Computed values

[r2SCAN+rVV10] fluorinated anatase TiO2(101) (5.2 nm⁻² terminal F, 5.2 nm⁻² bridging F) after O→F exchange of 3.4 O nm⁻², 2 F per O, A = 1.16 nm² per surface cell (remark: a rebuilt layer, which a real surface needn't reach): number of severed backbonds in the slab cell = 6
[r2SCAN+rVV10] hydroxylated α-Al2O3(1-102), with 4.1 terminal OH and 4.1 bridging OH per nm², after adsorbing 4.9 HF per nm², A = 1.22 nm² per surface cell (remark: the starting surface has a lower form): number of severed backbonds in the slab cell = 0
[r2SCAN+rVV10] initially bare TiN(100), after adsorbing 1.4 S per nm², 0.71 nm² cell (remark: a rebuilt layer, which a real surface needn't reach): number of severed backbonds in the slab cell = 1
[r2SCAN+rVV10] silver (111) surface, bare before adsorption, with 10.4 × 10¹⁴ H atoms/cm² adsorbed, A = 0.86 nm² per surface cell: number of severed backbonds in the slab cell = 0
[r2SCAN+rVV10] F-substituted rutile GeO2(110) (initially bare, 1.9 O/nm² replaced, 2 F per O), A = 1.07 nm² per surface cell (remark: sensitive to the slab's thickness): number of severed backbonds in the slab cell = 0
[r2SCAN+rVV10] a rearranged form of amorphous SiO2 with free OH, after adsorbing 5.5 HCl per nm², 1.45 nm² cell (remark: a rebuilt layer, which a real surface needn't reach; one patch of a glass that a learned potential made): number of severed backbonds in the slab cell = 8
[r2SCAN+rVV10] F/4H-SiC(11-20) at 29.8 F per nm², starting from the bare surface, A = 1.07 nm² per surface cell (remark: a rebuilt layer, which a real surface needn't reach): number of severed backbonds in the slab cell = 28
[r2SCAN+rVV10] GaAs(110) slab, initially bare, with Br surface coverage of 1.5 atoms per square nanometre, A = 1.35 nm² per surface cell: number of severed backbonds in the slab cell = 0
[r2SCAN+rVV10] (0001) face of β-Si3N4 (6.0 OH + 6.0 NH per nm²) after adsorption of 1.3 HF per nm², A = 1.50 nm² per surface cell (remark: a rebuilt layer, which a real surface needn't reach; the starting surface has a lower form): number of severed backbonds in the slab cell = 11
[r2SCAN+rVV10] a rearranged form of hydroxylated tetragonal SrTiO3(001), SrO-ended, with OH that bridge two Sr and lattice OH, after adsorbing 5.0 HCl per nm², 1.21 nm² cell (remark: a rebuilt layer, which a real surface needn't reach): number of severed backbonds in the slab cell = 13
[r2SCAN+rVV10] initially bare NbN(100) after substitution of 2.6 N/nm² by O, A = 0.78 nm² per surface cell (remark: a rebuilt layer, which a real surface needn't reach): number of severed backbonds in the slab cell = 1
[r2SCAN+rVV10] HF/Si0.5Ge0.5(100)-p(2×2) (buckled dimers) at 4.9 HF nm⁻², from the clean surface, A = 1.23 nm² per surface cell (remark: a rebuilt layer, which a real surface needn't reach; one random arrangement of the alloy): number of severed backbonds in the slab cell = 5
[r2SCAN+rVV10] tungsten (110) surface, bare before adsorption, with 4.7 × 10¹⁴ N atoms/cm² adsorbed, A = 0.85 nm² per surface cell: number of severed backbonds in the slab cell = 0